Computed values

BaSrBiTaO6 (Cm)
functional: HLE17
hole eff. mass (directional harmonic avg.): 0.553 m_0

KRbAg2O4 (Amm2)
functional: r2SCAN+D4
remark: doubtful
hole eff. mass (directional harmonic avg.): 5.003 m_0

Ga2AlNP2 (I-4m2)
functional: DFT (PBEsol)
hole eff. mass (directional harmonic avg.): 0.258 m_0
arithmetic mean of the Voigt and Reuss shear moduli: 56.28 GPa
modulus of elasticity (Hill average): 143.5 GPa
C11: 196.3 GPa
C12: 43.42 GPa

Sb2SiO5 (Cmc2_1)
functional: EV93
hole eff. mass (directional harmonic avg.): 1.975 m_0

Cs2MgI4 (I4/mmm)
functional: DFT (PBEsol)
remark: doubtful: two programs disagree under PBEsol
hole eff. mass (directional harmonic avg.): 0.857 m_0

LiZn2GaS4 (I-42m)
functional: DFT (r2SCAN)
hole eff. mass (directional harmonic avg.): 0.602 m_0

CaSF6 (C2)
functional: DFT (PBEsol)
remark: doubtful
hole eff. mass (directional harmonic avg.): 9.025 m_0

TlGeI3 (R-3)
functional: DFT (PBEsol)
hole eff. mass (directional harmonic avg.): 0.377 m_0
arithmetic mean of the Voigt and Reuss shear moduli: 4.44 GPa
modulus of elasticity (Hill average): 12.24 GPa
C11: 19.51 GPa
C12: 13.15 GPa

ZrSn3S7Se (P3m1)
functional: mTASK
hole eff. mass (directional harmonic avg.): 0.597 m_0

LaSH (P6_3/mmc)
functional: rev-vdW-DF2+U
remark: doubtful
hole eff. mass (directional harmonic avg.): 1.123 m_0

MgTl2O2 (R-3m)
functional: r2SCAN+rVV10
hole eff. mass (directional harmonic avg.): 0.630 m_0

Ba2ScLiO4 (P4/mmm)
functional: SCAN+rVV10
hole eff. mass (directional harmonic avg.): 0.949 m_0

Na2V2Br5Cl (Amm2)
functional: HISS
remark: not the ground state; doubtful
hole eff. mass (directional harmonic avg.): 4.179 m_0

Na2TeBr6 (Fm-3m)
functional: PBEsol+SOC
hole eff. mass (directional harmonic avg.): 1.410 m_0

MgGeAsP (I212121)
functional: DFT-LDA
hole eff. mass (directional harmonic avg.): 0.209 m_0
mixing energy relative to MgGeP2 and MgGeAs2 in the I-42d structure: 5.282 meV per atom

Rb2Pb2STe2 (C2/m)
functional: DFT-LDA
hole eff. mass (directional harmonic avg.): 0.534 m_0